Simulation summary

compound  symmetry  case  theory  average distance between the defect H and its 3 neighbouring Mg atoms in a supercell of 78 lattice sites sampled at a single k-point [Å]  d_min(Al–O) at the defect (78-atom host supercell, 1 k-point) [Å]  total spin moment m_spin [μ_B]
MgO  Fm-3m  Al_Mg-H_i, Cs-symmetric defect, net charge 0  r2SCAN  1.748  1.795  0